Simulation summary

crystal  space group  case  functional  remark  result
VCrIr3Mn3  P-6m2  -1% uniaxial strain along [11-20]  SevenNet-l3i5 (machine-learned potential)  -  strain energy Es 0.524 meV atom⁻¹; σ_uniaxial (tensile > 0) -1.371 GPa
SnGeSiO6  P312, no. 149  biaxially strained by -3% in the (0001) plane  DFT (r2SCAN)  doubtful: two programs disagree under PBEsol  strain energy Es 30.38 meV atom⁻¹
TiPt6Pd  P4/mmm, no. 123  biaxially strained by -2% in the (001) plane  hybrid DFT (HSE06)  doubtful  strain energy Es 11.53 meV atom⁻¹
TeSe2  R-3m, no. 166  +1.5% strain along [1-100], no Poisson relaxation  r2SCAN+D3(BJ)  -  strain energy Es 1.470 meV atom⁻¹; σ_uniaxial (tensile > 0) 1.186 GPa
Heusler Co2MnGa  -  +4.5% axial strain in the [111] direction  hybrid DFT (HSE06)  doubtful  strain energy Es 17.62 meV atom⁻¹; σ_uniaxial (tensile > 0) 8.400 GPa
Ba2Te2SeS  P1, no. 1  biaxially strained by -1.2% in the (001) plane  DFT (r2SCAN)  -  strain energy Es 1.602 meV atom⁻¹; mean biaxial stress (tension positive) -0.598 GPa
GeSiC2  P-4m2, no. 115  biaxially strained by +2.4% in the (001) plane, cell otherwise fixed  r2SCAN+D3(BJ)  -  strain energy Es 19.04 meV atom⁻¹; mean biaxial stress (tension positive) 11.10 GPa
orthorhombic ZrMo2O8  -  +2% strain along [001], no Poisson relaxation  PET-MAD-S 1.6 (machine-learned potential)  -  strain energy Es 2.231 meV atom⁻¹; σ_uniaxial (tensile > 0) 1.815 GPa
InB4NAs4  R3m  +2.4% biaxial strain in the (10-10) plane  MACE-MPA-0 (machine-learned potential)  -  strain energy Es 11.23 meV atom⁻¹; mean biaxial stress (tension positive) 5.033 GPa
HfSiO4  I41/amd, no. 141  biaxially strained by +3% in the (001) plane  DFT (LDA)  -  strain energy Es 23.54 meV atom⁻¹; mean biaxial stress (tension positive) 11.57 GPa
Mg5ZnO6  P4/mmm, no. 123  biaxially strained by +3% in the (001) plane  rigid-ion Morse (force field)  -  strain energy Es 15.15 meV atom⁻¹; mean biaxial stress (tension positive) 7.906 GPa
ScAlN2  R-3m, no. 166  +4.5% shear deformation between [1-100] and [11-20]  DFT (r2SCAN)  -  strain energy Es 11.10 meV atom⁻¹; shear stress 8.017 GPa
3C-SiC  F-43m, no. 216  biaxially strained by +4.5% in the (111) plane  GFN1-xTB (tight binding)  -  strain energy Es 64.15 meV atom⁻¹; mean biaxial stress (tension positive) 18.74 GPa
Ca3SiO  Imma, no. 74  -2.4% axial strain in the [010] direction  PET-MAD-S 1.6 (machine-learned potential)  -  strain energy Es 5.013 meV atom⁻¹; σ_uniaxial (tensile > 0) -3.267 GPa
Y6BiO12  R-3, no. 148  biaxially strained by -1.5% in the (11-20) plane  MACE-MPA-0 (machine-learned potential)  -  strain energy Es 4.574 meV atom⁻¹; mean biaxial stress (tension positive) -3.455 GPa
NaCaLaBr6  P3, no. 143  biaxially strained by -2.25% in the (11-20) plane  r2SCAN+SOC  -  strain energy Es 4.562 meV atom⁻¹; mean biaxial stress (tension positive) -1.133 GPa
AgCuCdSiSe4  I-4  +2.4% uniaxial strain along [110]  SevenNet-0 (machine-learned potential)  -  strain energy Es 1.805 meV atom⁻¹; σ_uniaxial (tensile > 0) 0.977 GPa
zinc-blende BP  F-43m  -3.6% biaxial strain in the (111) plane, other dimensions held  GFN1-xTB (tight binding)  -  strain energy Es 45.73 meV atom⁻¹; mean biaxial stress (tension positive) -18.47 GPa
MgBeGe2P4  I-4, no. 82  biaxially strained by -1% in the (110) plane  DFT (r2SCAN)  -  strain energy Es 2.093 meV atom⁻¹; mean biaxial stress (tension positive) -1.713 GPa
AuIrS2  R-3m, no. 166  -1% axial strain in the [0001] direction  DFT (r2SCAN)  -  strain energy Es 1.573 meV atom⁻¹; σ_uniaxial (tensile > 0) -2.623 GPa
GeSi2  P-3m1  -0.5% biaxial strain in the (0001) plane  MACE-MPA-0 (machine-learned potential)  -  strain energy Es 0.613 meV atom⁻¹; mean biaxial stress (tension positive) -0.927 GPa
Bi3AsSe6  R3m, no. 160  biaxially strained by +2% in the (0001) plane, cell otherwise fixed  SevenNet-0+D3(BJ) (machine-learned potential)  -  strain energy Es 6.724 meV atom⁻¹; mean biaxial stress (tension positive) 1.869 GPa
Tl2CdZnF6  P4/mmm, no. 123  biaxially strained by +1.2% in the (001) plane  SevenNet-0 (machine-learned potential)  -  strain energy Es 1.512 meV atom⁻¹; mean biaxial stress (tension positive) 1.190 GPa
MgO2  Pa-3  -4.5% biaxial strain in the (001) plane, other dimensions held  DFT (r2SCAN)  -  strain energy Es 47.13 meV atom⁻¹; mean biaxial stress (tension positive) -19.84 GPa